Calculated properties

Al solute at the Σ9 (221)[1-10] STGB in fcc Cu, 1.3 solute atoms per nm²
functional: DFT (r2SCAN)
remark: this method missed its lab check; the solute's site lies off the boundary plane
strongest-binding-site segregation energy, relative to the most stable site in bulk Cu (negative if bound): -0.02 eV